DFT results

In the lab, unstrained AlAs (zincblende, F-43m) shows an electron mass of 0.35 m_e (300 K). According to DFT (PBE), AlAs (aluminum arsenide) (+0.75% strain applied along the [111] axis) (remark: doubtful: the result may have an error that comes from the set-up or the analysis) has an effective mass of electrons of 0.33 m_e. According to PET-MAD-S 1.6 (machine-learned potential), InGa2As3 [P3m1] has a shear modulus (VRH average) of 33.85 GPa, a VRH-averaged elastic modulus E of 85.30 GPa, a C11 of 107.8 GPa, a C12 of 36.22 GPa, a C13 of 30.22 GPa and a C33 of 124.4 GPa.